* α-cristobalite SiO2(101) slab bearing 4.9 single silanols (≡Si-OH) per square nanometer of surface, band of the rock of CH3 bonded to C (mixed with the C-C stretch of CH3 bonded to C; the 3rd highest in wavenumber of 3 such; one mode per cell) at the reacting site after the step O-H* + SiMe3(NEt2) → O-SiMe2(NEt2)* + CH4, 1.6 nm² cell: r2SCAN+rVV10 (remark: not checked against measurements; the product may have lower forms) infrared intensity (per cell, field normal to the surface) 7.6 km/mol
* OH–Si(111) with one OH on every atop site, band of the O-H stretch of OH bonded to Si (one mode per cell) at the reacting site after the step O-H* + MoO2Cl2 → O-MoO2Cl* + HCl, 1.2 nm² cell: rev-vdW-DF2 (remark: not checked against measurements; an idealized termination; the product may have lower forms) infrared intensity (per cell, field normal to the surface) 10 km/mol
* hydroxylated monoclinic HfO2(-111) slab carrying 2.3 bridging and 2.3 terminal OH groups per square nanometer, band of the Hf-O stretch of OH bonded to two Hf (mixed with the antisymmetric W-F stretch of F bonded to Hf and W; antisymmetric Hf-O stretch of O bonded to three Hf and W; the lower in wavenumber of 2 such; one mode per cell) at the reacting site after the step O-H* + WF6 → O-WF5* + HF, 1.3 nm² cell: GGA-PBEsol (remark: not checked against measurements; other bonds also changed, which the equation doesn't show; the product may have lower forms; less sure, as it couples to atoms that were held) infrared intensity (per cell, field normal to the surface) 0.3 km/mol
* InGaZnO4 (amorphous, surface OH: 6.9 nm⁻²), band of the scissor of SiH2 bonded to N and O (one mode per cell) at the reacting site before the step O-SiH2(NHtBu)* + H2O → O-SiH2(OH)* + tBuNH2 (earlier: SiH2(NHtBu)2 binds at O-H and loses NHtBu as tBuNH2), 1.2 nm² cell: r2SCAN+rVV10 (remark: not checked against measurements; one small patch, and a learned potential made the glass) infrared intensity (per cell, field normal to the surface) 0.1 km/mol
* hydroxyl-covered α-Al2O3(1-102) with terminal OH at 4.1/nm² and bridge-bonded OH at 4.1/nm², band of the bend of OH bonded to three Al (mixed with the Al-O stretch of O bonded to three Al and Hf; the 4th highest in wavenumber of 4 such; one mode per cell) at the reacting site after the step O-H* + HfCl4 → O-HfCl3* + HCl, 1.2 nm² cell: rev-vdW-DF2 (remark: not checked against measurements; the product may have lower forms; less sure, as it couples to atoms that were held) infrared intensity (per cell, field normal to the surface) 3.3 km/mol
* Ge(111), with one H on each top Ge atom, band of the antisymmetric Hf-N stretch of N bonded to two C and Hf (mixed with the rock of CH3 bonded to N; symmetric N-C stretch of CH3 bonded to N; 2 modes per cell) at the reacting site after the step Ge-H* + Hf(NMe2)4 → Ge-Hf(NMe2)3* + HNMe2, 1.2 nm² cell: r2SCAN+rVV10 (remark: not checked against measurements; the product may have lower forms) infrared intensity (per cell, field normal to the surface) 0.1 km/mol
* bare Ru(0001), band of the antisymmetric C-H stretch of CH3 bonded to three Ru (2 modes per cell) at the reacting site before the step Me* → CH2* + H* (earlier: Me is adsorbed alone), 1.0 nm² cell: GGA-PBEsol (remark: not checked against measurements) infrared intensity (per cell, field normal to the surface) 0.0 km/mol
* amorphous Si3N4 slab bearing 4.3 NH2 and 4.3 NH per square nanometer of surface, band of the Si-N stretch of NH2 bonded to Si (2 modes per cell) at the reacting site after the step N-H* + Hf(NMe2)4 → N-Hf(NMe2)3* + HNMe2, 1.2 nm² cell: r2SCAN+rVV10 (remark: not checked against measurements; one small patch, and a learned potential made the glass; the product may have lower forms) infrared intensity (per cell, field normal to the surface) 29 km/mol
* clean Mo(110), band of the rock of CH2 bonded to C and three Mo (one mode per cell) at the reacting site before the step Et* + H* → C2H6 (earlier: C2H6 dissociates at a bond to H), 1.1 nm² cell: r2SCAN+rVV10 (remark: not checked against measurements) infrared intensity (per cell, field normal to the surface) 0.0 km/mol
* bare Rh(111), band of the antisymmetric deformation of CH3 bonded to Al (mixed with the antisymmetric deformation of CH3 bonded to Al and Rh; 3 modes per cell) at the reacting site after the step AlMe3 → AlMe2* + Me*, 1.0 nm² cell: r2SCAN+rVV10 (remark: not checked against measurements; the product may have lower forms) infrared intensity (per cell, field normal to the surface) 0.1 km/mol
* hydroxyl-covered (0001) facet of hexagonal-phase La2O3 (10.0 OH/nm²), band of the umbrella of CH3 bonded to Si (3 modes per cell) at the reacting site after the step O-H* + SiMe3(NMe2) → O-SiMe3* + HNMe2, 1.2 nm² cell: GGA-PBEsol (remark: not checked against measurements; one of several forms of this termination; the product may have lower forms) infrared intensity (per cell, field normal to the surface) 21 km/mol
* clean W(110), band of the antisymmetric C-H stretch of CH3 bonded to C (2 modes per cell) at the reacting site after the step EtSH → SEt* + H* (EtSH dissociates at a bond to H), 1.1 nm² cell: r2SCAN+rVV10 (remark: not checked against measurements; the product may have lower forms) infrared intensity (per cell, field normal to the surface) 6.2 km/mol
* hydroxylated (-111) face of monoclinic-phase ZrO2 with bridge-bonded OH at an areal density of 4.5 nm⁻², band of the bend of OH bonded to Hf and Zr (mixed with the bend of OH bonded to Zr; the 3rd highest in wavenumber of 3 such; one mode per cell) at the reacting site after the step O-HfCl3* + H2O → O-HfCl2(OH)* + HCl (earlier: HfCl4 binds at O-H and loses Cl as HCl), 1.3 nm² cell: r2SCAN+rVV10 (remark: not checked against measurements; the product may have lower forms) infrared intensity (per cell, field normal to the surface) 0.1 km/mol
* clean Ir(111), band of the antisymmetric Ir-O stretch of O bonded to three Ir (2 modes per cell) at the reacting site after the step MoO2Cl2 → MoOCl2* + O*, 1.0 nm² cell: GGA-PBEsol (remark: not checked against measurements; the product may have lower forms) infrared intensity (per cell, field normal to the surface) 0.1 km/mol
* zinc-blende ZnS(110), with one H2S for each top Zn, a third of them split into SH and H, band of the S-H stretch of weakly hydrogen-bonded SH2 bonded to Zn (the higher in wavenumber of 2 such; one mode per cell) at the reacting site before the step S-H* + MoO2Cl2 → S-MoO2Cl* + HCl, 1.2 nm² cell: GGA-PBEsol (remark: not checked against measurements; rough, from few k-points) infrared intensity (per cell, summed over both in-plane directions) 900 km/mol
* bare Cu(110), band of the symmetric Si-C stretch of CH3 bonded to Si (one mode per cell) at the reacting site after the step SiMe3(NMe2) → SiMe3* + NMe2*, 1.1 nm² cell: GGA-PBEsol (remark: not checked against measurements; the product may have lower forms) infrared intensity (per cell, field normal to the surface) 6.0 km/mol